{"formula": "YFe2Al2B", "sg": "P4/mmm, #123", "xc": "r2SCAN meta-GGA", "ε_2^inter(3 eV)": 9.8, "ε_2^inter(5 eV)": 9.4}
{"formula": "CaLu2O4", "sg": "Cmcm", "xc": "r2SCAN shifted to the HSE06 gap", "long-wavelength limit of the optical refractive index n_∞": 1.94, "high-frequency dielectric constant": 3.75, "index of refraction n for 589 nm light": 1.97, "long-wavelength birefringence": 0.067, "birefringence at 589 nm": 0.074, "constringence": 46}